Computed values

| Compound | Space group | Functional | Distance to the next valence band [eV] |
|---|---|---|---|
| Sm2MoO6 | C2/c | DFT-r2SCAN | 0.28 |
| RbClO4 | Pnma | DFT-r2SCAN | 0.00 |
| LaHfF7 | P21, No. 4 | DFT-r2SCAN | 0.00 |
| Cu3PS4 | I-42m, No. 121 | DFT-r2SCAN | 0.00 |
| Ba3SrY2Sb2O12 | R3, No. 146 | DFT-r2SCAN | 0.00 |
| Al3BC3 | P63/mmc, No. 194 | DFT-r2SCAN | 0.00 |
| Zn2Te3O8 | C2/c, No. 15 | DFT-r2SCAN | 0.00 |
| Ba2GeO2S2 | P21/m, No. 11 | DFT-r2SCAN | 0.23 |
| Li2InPaBr8 | P2/m, No. 10 | r2SCAN+rVV10 | 1.04 |
| K3PmHo2Se6 | C2/m, No. 12 | r2SCAN+rVV10 | 0.00 |
| K2SbCl5 | P21/c, No. 14 | r2SCAN+rVV10 | 0.00 |
| Sb(N3)3 | P-1, No. 2 | r2SCAN+rVV10 | 0.75 |